PW91 run on CuPt-ordered In2PAs, (0001) in-plane biaxial strain of +1.5% (remark: doubtful: the gap is so narrow that the bands may be crossed or inverted) finished: theoretical minimum direct band gap = 0.047 eV
PET-OMAD-S (machine-learned potential) run on orthorhombic MoAl [Cmmm, orthorhombic] (remark: without LO-TO splitting) finished: highest optical phonon frequency at Γ = 363 cm^-1
DFT-PBEsol run on delafossite CuAlO2 [R-3m] finished: theoretical minimum direct band gap = 2.652 eV
DFT-PBEsol run on thortveitite-type In2Ge2O7 [C2/m], +1.8% shear strain between [100] and [010] finished: average nearest-neighbor distance = 1.821 Å, minimum first-shell distance around O = 1.733 Å, distance from O to its farthest first-shell neighbor = 1.767 Å
MACE-MPA-0 (machine-learned potential) run on orthorhombic SnHfS4 [Cmmm, orthorhombic] finished: V/N = 23 Å^3/atom
rev-vdW-DF2 run on trigonal GeSi2C2Sn [P3m1, trigonal] finished: N(E) within ~0.2 eV of EF = 0.305 states/eV per atom
PBE+D3(BJ) run on monoclinic BaGa2As2 [P21/c, monoclinic], at 4.5 GPa (remark: doubtful: the k-points may have missed a band edge, or a crossing of bands) finished: theoretical electronic band gap = 1.1 eV
rigid-ion Morse (force field) run on monoclinic ZrGeSi2O8 [C2/m, monoclinic] finished: V/N = 10 Å^3/atom
DFT (r2SCAN) run on monoclinic Pt2Pd2GeSi3 [Pm, monoclinic] finished: N(E) within ~0.2 eV of EF = 0.239 states/eV per atom
PET-MAD-S 1.6 (machine-learned potential) run on rhombohedral HfTaV4 [R-3m, rhombohedral], (11-20) in-plane biaxial strain of -1.5% finished: strain-induced change in total energy = 4.470 meV atom⁻¹, mean in-plane stress σ∥ (positive = tensile) = -3.086 GPa
AM05 run on trigonal Ru2PtAg [P3m1, trigonal] finished: theoretical electronic band gap = 0.0 eV
rSCAN run on rhombohedral MgZnO2 [R-3m, rhombohedral] finished: V/N = 9 Å^3/atom